Simulation summary

| compound | symmetry | case | method | remark | average N–Zn bond length (4 bonds of the defect N, 64-site supercell, single k-point) [Å] |
|---|---|---|---|---|---|
| ZnTe | F-43m | N on Te's site next to a vacancy of Te, charge +1, Cs symmetry | RPBE at r²SCAN's lattice | the structure may be metastable in r2SCAN; further local modes may be missing | 1.991 |